H2MnO2 (space group C2/m, monoclinic), neutral vacant O site, supercell size: 30 atoms
functional: rev-vdW-DF2
total magnetization of the cell: 0.000 μ_B
highest spin moment of any atom: 4.471 μ_B

LaO (space group Fm-3m, cubic), (110) facet, film 7.2 angstroms in thickness
functional: PBE+D3
electron work function: 2.36 eV

C5NbTa2Ti2 (space group R3m, rhombohedral), Hf at the Ta position (site 2 of 2), Hf doping level: 25%
functional: DFT-PBEsol
length of lattice vector a: 3.120 angstrom
unit cell dimension c: 38.07 angstrom
mean dopant-site bond length (CN = 6): 2.261 angstrom
ΔV/V (per-atom volumes): 1.096 %

As2Ir2La (space group P4/nmm, tetragonal)
functional: PET-OMAD-S (machine-learned potential)
volume: 18.4 A^3/atom

PbSe, ultrathin sheet
functional: DFT-PBEsol
ionization potential: 4.42 eV

Si2TiZr (space group Pmn21, orthorhombic), neutral vacant Zr site, 32-atom supercell, referenced to the pure elements
functional: DFT-PBEsol
remark: doubtful: it includes the strain energy of another functional's geometry
defect formation energy: 4.33 eV

HfO4W (space group Cmmm, orthorhombic), (100) facet, film 10.2 angstroms in thickness
functional: SevenNet-l3i5 (machine-learned potential)
surface energy: 1.14 J m-2

Ni23B6 (space group Fm-3m), Pt substituting for Ni (next to 4 Ni), 1 in 23
functional: DFT-PBE
remark: doubtful
density of states within about 0.4 eV of the Fermi energy: 1.045 states/eV per atom
electron spin polarization in an energy window around EF: -13.14 %
total magnetization of the cell: 2 μ_B

Ge6MoW2 (space group C222, orthorhombic)
functional: PET-MAD-S 1.6+D3(BJ) (machine-learned potential)
heat of formation: 0.03 eV/atom

Ge3Si5 (space group R3m, rhombohedral), neutral interstitial Ge, 32-atom host supercell, Si-rich regime
functional: revPBE
remark: doubtful: it includes the strain energy of another functional's geometry
defect formation energy: 3.69 eV

MoAsF (space group R3m), sheet, 1 layer
functional: DFT (LDA)
cleavage energy Ecl: 0.15 J m-2

InAlN2 (space group Pmn21), neutral Al-on-In antisite, 32-atom cell, from the pure elements
functional: DFT-PBE
defect formation energy: -2.96 eV

CoRuTaTi (space group P4mm, tetragonal)
functional: PET-OMat-S (machine-learned potential)
second-order elastic constant C44: 78.41 GPa
νH: 0.335

Li2NbO6Os (space group R-3, rhombohedral)
functional: DFT-PBEsol
density of states within about 0.4 eV of the Fermi energy: 0.390 states/eV per atom
electron spin polarization in an energy window around EF: 22.48 %

Te5Se (space group C2), (100) surface, 5.9 Å film
functional: r2SCAN+rVV10
remark: doubtful: the cell's symmetry or starting geometry may have kept it from a lower structure
surface energy: 0.52 J m-2

CoFe (space group R-3m, rhombohedral)
functional: DFT-PBE
magnetic moment: 2.26 μ_B/atom
lab value: CoFe (CsCl type (B2), Pm-3m): saturation moment per atom = 2.35 μB (atomically ordered)